Calculated properties

| Compound | Symmetry | System | Functional | Remark | Result |
|---|---|---|---|---|---|
| GaInO₃ II | - | Gd_In, 1 in 6 | PBEsol+U | - | net spin moment of the cell 7 μB; largest spin moment on one atom 6.844 μB |
| F₆SnZn | R3̄, no. 148 | Ga_Sn, 1 in 4 | DFT-PBEsol | - | net spin moment of the cell 1 μB; largest spin moment on one atom 0.094 μB |
| scheelite-type O₄ScV | I4₁/a, no. 88 | Ni_V, 1 in 4 | r2SCAN+rVV10 | - | net spin moment of the cell 3 μB |
| CrO₆Sr₂Ta | I4/m, no. 87 | V_Sr⁰, 30-atom cell | DFT-HSE06 | not the ground state | net spin moment of the cell 7 μB |
| Ba2ZrTiO6 | P4mm | Fe substituting for Ti, 1 in 4 | DFT-PBEsol | - | net spin moment of the cell 4 μB; largest spin moment on one atom 2.971 μB |
| Al₂CdO₆Sn | R3, no. 146 | Tl_Cd, 1 in 7 | DFT-HSE06 | doubtful | net spin moment of the cell 1 μB |
| RaMnTeO6 | P312 | neutral Ar interstitial, 27-atom cell | DFT-PBEsol | - | net spin moment of the cell 9 μB; largest spin moment on one atom 2.465 μB |
| Al₄Ga₃N₇ | C2/m, no. 12 | V_Al⁰ (site 1 of 2), 42-atom cell | DFT-r2SCAN | doubtful: the moment doesn't fit the electron count, so bands are partly filled on this k-mesh | net spin moment of the cell 2.846 μB; largest spin moment on one atom 0.257 μB |
| titanite-type CaGe₂O₅ | C2/c, no. 15 | Na_Ca, 1 in 4 | AM05 | - | net spin moment of the cell 0.998 μB; largest spin moment on one atom 0.489 μB |
| Cd₃SSe₅Zn₃ | P3m1, no. 156 | V_Cd⁰ (site 3 of 3), 36-atom cell | DFT (LDA) | doubtful: the moment doesn't fit the electron count, so bands are partly filled on this k-mesh | net spin moment of the cell 0.751 μB; largest spin moment on one atom 0.066 μB |
| AgF₄Rh | P2₁/c, no. 14 | Ag_Rh⁰, 24-atom cell | DFT-r2SCAN | - | net spin moment of the cell 1.927 μB; largest spin moment on one atom 0.422 μB |
| orthorhombic perovskite GaLaO₃ | - | Co_Ga, 1 in 8 | DFT-PBEsol | doubtful: two programs disagree under PBEsol | net spin moment of the cell 4 μB; largest spin moment on one atom 2.874 μB |
| Co2Ge3O8 | C2/m | Sn substituting for Ge (site 2 of 2), 1 in 6 | optPBE-vdW | - | net spin moment of the cell 12 μB; largest spin moment on one atom 2.579 μB |
| HfMgO₆Sc₂ | R3, no. 146 | Scᵢ⁰, 40-atom cell | DFT-r2SCAN | - | net spin moment of the cell 1 μB; largest spin moment on one atom 0.119 μB |
| VMo2NbO8 | Cmmm | neutral O vacancy (next to 1 Mo, 1 Nb and 1 V), 24-atom cell | DFT-HSE06 | not the ground state; doubtful | net spin moment of the cell 6 μB; largest spin moment on one atom 1.942 μB |
| AuNaO₂ | Cmcm, no. 63 | V_Au⁰, 48-atom cell | r2SCAN+D3(BJ)-ATM | - | net spin moment of the cell 3 μB; largest spin moment on one atom 0.447 μB |